We ran r2SCAN+rVV10 on amorphous Al94Zr6 oxynitride with 12% N (remark: a learned potential made the glass) and found that its volumetric mass density is 3.332 g/cc, its elastic modulus is 165.089 GPa, its average cation coordination number is 4.580, its mean nearest-neighbour bond distance is 1.844 angstrom and its formation energy per atom (E_form) is -2.987 eV per atom.

We ran r2SCAN+rVV10 on amorphous Hf21.6Zr6.9Al5.8O65.7 (remark: a learned potential made the glass) and found that its volumetric mass density is 7.794 g/cc, its elastic modulus is 140.256 GPa, its average cation coordination number is 6.100, its mean nearest-neighbour bond distance is 2.072 angstrom and its formation energy per atom (E_form) is -3.624 eV per atom.

When amorphous Al–Si–B–O–N (25.8 at.% Al, 13.7 at.% Si, 3.4 at.% B, 28.5 at.% O and 28.5 at.% N) is calculated with r2SCAN+rVV10 (remark: a learned potential made the glass), the volumetric mass density is 2.937 g/cc, the elastic modulus is 181.786 GPa, the average cation coordination number is 4.121, the mean nearest-neighbour bond distance is 1.785 angstrom and the formation energy per atom (E_form) is -2.089 eV per atom.

We ran r2SCAN+rVV10 on amorphous Ga54In26Zn20 oxide (remark: a learned potential made the glass) and found that its density d is 5.71 g/cc.